First-principles data

Compound & Symmetry & Theory & Result \\
\hline
Se2F & P1 & r2SCAN+rVV10 & rms displacement u_rms of Se along [100] at T = 298 K 0.146 angstrom; √⟨u_b²⟩ of Se at 298 K 0.153 angstrom; √⟨u_c²⟩ of Se at 298 K 0.147 angstrom; rms displacement u_rms of F along [100] at T = 298 K 0.221 angstrom; √⟨u_b²⟩ of F at 298 K 0.172 angstrom; √⟨u_c²⟩ of F at 298 K 0.187 angstrom \\
CuAlGeS4 & I-4 & r2SCAN meta-GGA & √⟨u_c²⟩ of Cu at 298 K 0.115 angstrom; 298 K rms displacement ⟨u_⊥c²⟩^(1/2) of copper atoms 0.120 angstrom; √⟨u_c²⟩ of Al at 298 K 0.092 angstrom; 298 K rms displacement ⟨u_⊥c²⟩^(1/2) of aluminum atoms 0.091 angstrom; √⟨u_c²⟩ of Ge at 298 K 0.081 angstrom; 298 K rms displacement ⟨u_⊥c²⟩^(1/2) of germanium atoms 0.092 angstrom \\
FeP3O11 & C2/c & r2SCAN+U & rms displacement u_rms of O along [100] at T = 298 K 0.119 angstrom; √⟨u_b²⟩ of O at 298 K 0.119 angstrom; √⟨u_c²⟩ of O at 298 K 0.130 angstrom \\
SmCrO4 & I4122 & r2SCAN+U & √⟨u_c²⟩ of Sm at 298 K 0.061 angstrom; 298 K rms displacement ⟨u_⊥c²⟩^(1/2) of samarium atoms 0.074 angstrom; √⟨u_c²⟩ of Cr at 298 K 0.058 angstrom; 298 K rms displacement ⟨u_⊥c²⟩^(1/2) of chromium atoms 0.073 angstrom; √⟨u_c²⟩ of O at 298 K 0.084 angstrom; 298 K rms displacement ⟨u_⊥c²⟩^(1/2) of oxygen atoms 0.105 angstrom \\
TeOF2 & P21 & r2SCAN+rVV10 & rms displacement u_rms of Te along [100] at T = 298 K 0.113 angstrom; √⟨u_b²⟩ of Te at 298 K 0.105 angstrom; √⟨u_c²⟩ of Te at 298 K 0.110 angstrom; rms displacement u_rms of O along [100] at T = 298 K 0.140 angstrom; √⟨u_b²⟩ of O at 298 K 0.113 angstrom; √⟨u_c²⟩ of O at 298 K 0.130 angstrom \\
BaRhAsO6 & P312 & r2SCAN meta-GGA & √⟨u_c²⟩ of O at 298 K 0.094 angstrom; 298 K rms displacement ⟨u_⊥c²⟩^(1/2) of oxygen atoms 0.089 angstrom \\
LiAsSe2 & Cc & r2SCAN meta-GGA & rms displacement u_rms of Se along [100] at T = 298 K 0.123 angstrom; √⟨u_b²⟩ of Se at 298 K 0.127 angstrom; √⟨u_c²⟩ of Se at 298 K 0.125 angstrom \\
EuSnTeO6 & P312 & r2SCAN meta-GGA & √⟨u_c²⟩ of O at 298 K 0.094 angstrom; 298 K rms displacement ⟨u_⊥c²⟩^(1/2) of oxygen atoms 0.088 angstrom \\